DFT results

* free-standing (010) slab of antipolar orthorhombic (Pbca) HfO2 with 6 cation layers, orientation given in the axes of a 10.0 × 5.2 × 5.0 Å cell, both faces clean: r2SCAN+rVV10 (remark: not checked against measurements; the k-mesh can miss a band edge) average ionization potential of the two surfaces 8.32 eV, electron affinity averaged over both surfaces 4.33 eV, calculated VBM–CBM gap (counting any surface states) 3.99 eV
* isolated slab with 8 metal-atom layers built from bulk ferroelectric Pca21 Hf0.5Zr0.5O2 in the (101) orientation, polar axis c, Hf and Zr in alternate planes, with 1 × (O replaced by N on the positive face and O replaced by F on the negative face) per 37 Å² cell: HSE06 on r2SCAN+rVV10 geometries (remark: this method missed its lab check; the k-mesh can miss a band edge) bulk-based ionization potential (IP) of the positive polar face 7.53 eV, ionisation energy from the bulk band edge (polarisation's negative face) 8.13 eV
* a free-standing (211) film of 5 cation layers cut from antipolar orthorhombic (Pbca) ZrO2, indexed on a 10.1 × 5.3 × 5.1 Å cell, in-plane lattice relaxed, with areas as cut, bare: r2SCAN+rVV10 (remark: the same calculation in HSE06 missed its lab check; the k-mesh can miss a band edge) bulk-referenced ionization potential (average of the two surfaces) 7.43 eV